DFT results

GaAl$_{3}$N$_{3}$As (11$\bar{2}$0) in P3m1, No. 156 (film thickness 4.9 Å) was studied in r2SCAN+D3(BJ)-ATM, where its CBM depth below vacuum equals 3.8 eV.
A15 Ta$_{3}$Au was studied in LDA, where its density of states within about 0.4 eV of the Fermi energy equals 1.094 states/eV per atom.
Within PBEsol+SOC, Na$_{2}$ZrTeO$_{6}$ in R$\bar{3}$, No. 148 is found to have a calculated widest DOS gap near the Fermi level E$_{F}$ of 2.901 eV and a calculated energy gap between occupied and unoccupied states of 2.901 eV.
V$_{6}$CrOsRu$_{4}$ in Immm, No. 71 was studied in r2SCAN, where its mean nearest-neighbour (NN) distance of osmium for a coordination number of 8 equals 2.575 Å.
Within HSE12s, K$_{2}$NaTiOF$_{5}$ (100) in I4mm, No. 107 (film thickness 5.9 Å) is found to have a calculated minimum direct band gap of 6.695 eV.
Within PBEsol, NpPd$_{2}$Si$_{2}$ in I4/mmm, No. 139 (remark: not the ground state) is found to have a density of states within about 0.2 eV of the Fermi energy of 1.829 states/eV per atom, a near-E$_{F}$ spin polarization of 61.59 % and a maximum site-projected spin moment of 3.411 Bohr magnetons.
Within LDA, Al$_{\mathrm{In}}$[0] in In$_{2}$GaAl$_{4}$P$_{7}$ in Imm2, No. 44 (28-atom supercell, elemental reference states) (remark: doubtful: it includes the strain energy of another functional's geometry) is found to have a defect formation enthalpy ΔH$_{f}$ of -0.7 eV.
Within r2SCAN+D3(BJ), Bi$_{3}$SbSeTe$_{5}$ in Pm, No. 6 is found to have an electron band mass of 0.12 m0.